r2SCAN+rVV10 gives SiH3(NMe2) on the adsorbate-free Ag(111) surface (coverage 0.87 per nm², intact) a deformation energy of the surface of 0.02 eV, an adsorbate distortion energy of 0.06 eV, an interaction term of the adsorption energy, with adsorbate and surface in their deformed geometries of -0.90 eV and an E_ads,nl (nonlocal dispersion part of the adsorption energy) of -0.46 eV.

RPBE//rev-vdW-DF2 predicts that HCHO* → HCO* + H* on Ru(0001) precovered with 5.9 CH₃/nm² (1.02 nm² cell) (remark: not checked against measurements; an adsorbed state may be short-lived) has a reaction energy with each species adsorbed separately of -0.72 eV.

r2SCAN+rVV10 gives layered hexagonal GaN co-doped with 12.5 cat% Mg and 4.17 cat% Mo, held flat (stress-free, one quasi-random Ga40Mg6Mo2N48 cell) an effective coordination number (ECN) of Ga of 3.7, an average bond distance of Ga to its bonded neighbors of 1.956 Å, an effective coordination number (ECN) of Mg of 4.1, an average bond distance of Mg to its bonded neighbors of 2.071 Å, an effective coordination number (ECN) of Mo of 3.8 and an average bond distance of Mo to its bonded neighbors of 1.890 Å.

PBEsol on r2SCAN+rVV10 geometries gives a free-standing (101) film of 6 cation layers cut from polar orthorhombic (Pmn21) HfO2 (indexed on a 3.4 × 5.1 × 3.8 Å cell, with 1 H2O taken up on each face per 26 Å² cell, faces named by its polarization as cut) (remark: not checked against measurements; the film left that phase as it relaxed, and what it became depends on the search; sensitive to the arrangement of H) an E_vac at the face with positive polarisation charge referenced to E_vac at the face with negative polarisation charge of -0.32 eV.

r2SCAN on HSE06 geometries predicts that a native O interstitial paired with a substitutional Hf impurity at the Zr site in baddeleyite (zirconia) (charge -1, spin 1/2, about C1 symmetry, nucleus: Zr with 8 O at 2.07 to 2.36 Å, 2.21 Å from the atom with the most spin) (remark: this charge is never the stable one) has a ⁹¹Zr quadrupole coupling constant C_Q of 15.4 MHz and a net spin within the atom's Voronoi cell of -0.013 electrons.

r2SCAN meta-GGA gives the zirconium diboride(101̄1) surface (space group P6/mmm, no. 191) (AlB2-type structure, 17.4 Å slab, relaxed in the 1×1 cell, cut between atomic planes 1.45 Å apart, with B outermost on both sides, for the B atom 2.00 Å below the outermost atom) a vertical shift from the bulk lattice site (positive towards the vacuum) of 0.03 Å, a lateral atomic relaxation from the bulk-truncated position of 0.01 Å, a net Bader charge of -0.83 e and a minimum B-B distance of 1.829 Å.

r2SCAN on HSE06 geometries predicts that a substitutional Be impurity at the B site paired with a substitutional Al impurity at the B site in h-boron nitride (space group P6₃/mmc, no. 194) (at the measured lattice, charge +1, spin 1, about C1 symmetry, nucleus: N with 2 B at 1.44 to 1.45 Å and 1 Be at 1.58 Å, 2.73 Å from the atom with the most spin) (remark: in a test radical the isotropic part was over 25% off the all-electron value) has an isotropic ¹⁴N hfcc of 8.57 MHz and a dipolar hyperfine coupling T of ¹⁴N (A∥ = A_iso + 2T) of 7.74 MHz.

PBEsol ΔSCF on r2SCAN geometries predicts that a N vacancy in sinoite (disilicon dinitride oxide) (charge +3, atom: Si with 2 O at 1.59 to 1.93 Å, 2 N at 1.68 to 1.70 Å and 1 Si at 2.45 Å, 2.7 Å from the defect) (remark: such values missed their lab check; metastable, as the same atoms form a lower defect; a lower, rearranged state exists; the frozen core may make Si's shifts 10 to 20% too large) has an E_B(Si 2p) − E_B(Si 2p, perfect crystal) of 2.48 eV.

optB88-vdW on rev-vdW-DF2 geometries predicts that an ordered monolayer of the alcohol C4H10O (R-OH → RO* + ½ H2, R = butyl) on bare Al(111) surface (3.63 molecules per nm², 1 per cell) (remark: not checked against measurements; a thicker slab binds a little more weakly) has a grafting energy per molecule from the vapour onto the ungrafted surface (favourable when negative) of -1.61 eV.

r2SCAN meta-GGA predicts that bulk diffusion of Re in Ir (remark: this method missed its lab check) has a ΔE_sub of Re relative to the most stable Re state there of 0.00 eV.

B3LYP-D4/C-PCM predicts that Ge–O bond cleavage in Ge(OGeH₃)(OH)₂-OGeH₃ (a cluster model of GeO₂) by HF₂⁻ in aqueous solution (3 further explicit waters, etchant at 1 mol/L, associative path) (remark: this method missed its lab check) has a ΔG at 25 °C from the lower to the upper of the two points defining the ωB97M-V barrier of 32.0 kJ mol⁻¹.

r2SCAN meta-GGA predicts that Hf at the Σ13 (431)[1̄11] symmetric tilt grain boundary in bcc Mo (substituting for Mo 2.9 Å from the boundary plane, one solute atom per 1.01 nm²) (remark: this method missed its lab check) has a segregation energy relative to a substitutional site in bulk Mo (negative = favorable segregation) of 0.15 eV.